Simulation summary

compound & system & theory & remark & minimum Co–Co bond length [Å] & maximum Co–Co bond length [Å] & surface–adsorbate Co–As bond length [Å] \\
\hline
clean (0001) surface of cobalt & surface Co atom (bonded to 9 Co, and to As of the adsorbate; level with the adsorbate-free surface's top heavy atom; one of 2 alike) beside reacted AsH3 (split into As (on Co) and 3 × H (on Co)), adsorbate coverage of 1.19 per nm² & r²SCAN+rVV10 & other products may be lower & 2.40 & 2.57 & 2.29 \\